Compound, Space group, System, Functional, Remark, Result
monoclinic Al1 Ga3 O16 Sb4, C2, -, r²SCAN, -, excess enthalpy over a mechanical mixture of Pnc2 GaSbO4 and Pnc2 AlSbO4 1.458 meV/atom
Co2Pd2Ni3, R3m, "Rh substituting for Co (next to 6 Co, 3 Ni and 3 Pd), 12.5% Rh", r²SCAN, -, DOS within ~0.4 eV of EF 1.038 states/eV per atom; spin polarisation of the electronic states near the Fermi level -67.58 %; net μ_spin per cell 26.42 μ_B; largest on-site spin moment 2.158 μ_B
monoclinic scandium vanadium carbide Sc2VC2, C2/c, -, GGA-PBEsol, -, Debye temperature from elastic constants 695.2 K
rhombohedral magnesium indium tin oxide MgIn2SnO6, R3, "neutral Mg(Sn) center, 40-atom cell", PBEsol+SOC, -, net μ_spin per cell 1.998 μ_B; largest on-site spin moment 0.222 μ_B; maximum on-site orbital magnetic moment (absolute value) 0.002 μ_B
tetragonal HfTi2Al4 intermetallic, I4/mmm, -, r²SCAN, -, length of lattice vector a 6.656 Å; unit-cell edge length c 5.353 Å; mass density 5.351 g cm⁻³; average nearest-neighbour interatomic distance 2.661 Å; shortest interatomic distance d_min 2.601 Å
MgNi2H3, Cmce, "(110) surface, 9.9 Å film", GGA-PBEsol, -, surface energy 1.17 J m⁻²
W2IrRh intermetallic, -, "slab cut parallel to the (110) plane, about 8 Å thick, with Co for the outermost Rh", GGA-PBEsol, -, DOS within ~0.2 eV of EF 0.998 states/eV per atom; spin polarisation of the electronic states near the Fermi level -6.50 %
monoclinic Ti6VRh5 intermetallic, C2/m, "Cu(Rh) center (next to 4 Rh, 8 Ti and 2 V), 1 in 15", HSE, -, DOS within ~0.4 eV of EF 0.491 states/eV per atom
trigonal Hf3Zr3ZnBi2 intermetallic, P31m, "neutral Bi(Zr) center, 27-atom cell, from the pure elements", r2SCAN+SOC, doubtful: it includes the strain energy of another functional's geometry, defect formation energy 2.46 eV
cubic francium potassium yttrium bromide Fr2KYBr6 (110) surface, Fm-3m, 12.4 Å film, SG4, doubtful: it includes the strain energy of another functional's geometry, surface energy 0.10 J m⁻²
trigonal Pd2Ni2AgIn5 intermetallic, P3m1, "neutral V(In) center (site 5 of 5), 30-atom cell, from the pure elements", r²SCAN, -, defect formation energy 2.37 eV
RbBe4As2P, C2/m, -, HSE, doubtful: the result may owe much to the strain of another method's geometry, calculated E_gap 0.28 eV
monoclinic Al3 As2 Ga1 P2, Pm, "neutral V(As) center (next to 4 Al), 32-atom cell", GGA-PBEsol, -, net μ_spin per cell 0.924 μ_B; largest on-site spin moment 0.041 μ_B
Au3SnSb2, I4/mmm, "neutral Au vacancy (next to 5 Sb and 1 Sn), 30-atom cell, from the pure elements", r²SCAN, -, defect formation energy 0.24 eV
Ta2VC2, -, "(11-20) film, about 9 Å thick (on the ordered crystal's own axes)", HSE, -, calculated E_gap 0.00 eV
cubic iron silicide Fe11Si5, Pm-3m, "Pt(Fe) center (next to 3 Fe and 5 Si), 1 in 22", HSE, -, largest on-site spin moment 3.127 μ_B
cubic vanadium chromium iron silicide VCrFeSi, F-43m, -, r²SCAN, doubtful, volume per atom 11.4 A^3/atom
D019 WIr3, -, "Mn(W) center, 16.7% Mn", r²SCAN, -, length of lattice vector a 5.499 Å; unit-cell edge length c 4.399 Å; average of the 12 shortest interatomic distances from the doping site 2.750 Å; volume change per atom -0.294 %
As1 Te2, -, "slab cut parallel to the (0001) plane, about 11 Å thick, with S for the outermost Te", GGA-PBEsol, -, calculated E_gap 0.00 eV
Rb2MgClBr3, Immm, -, r²SCAN, -, average electron effective mass 0.37 mₑ
LaNi2Zn5 intermetallic, -, "slab cut parallel to the (010) plane, about 7 Å thick (on the ordered crystal's own axes), with Cd for the outermost Zn", SCAN+rVV10, -, calculated E_gap 0.00 eV
AlB2-type YB2, -, "In(Y) center, 1 in 8", r²SCAN, -, DOS within ~0.4 eV of EF 0.289 states/eV per atom
orthorhombic hafnium molybdenum germanide HfMoGe (001) surface, Pnma, 16.5 Å film, optB86b-vdW, -, DOS within ~0.2 eV of EF 0.524 states/eV per atom
trigonal tin telluride Sn5Te7, P-3m1, "P(Te) center (site 1 of 4), 1 in 21", PET-OMAD-S (machine-learned potential), doubtful: it includes the strain energy of another functional's geometry, ΔE_sub 0.84 eV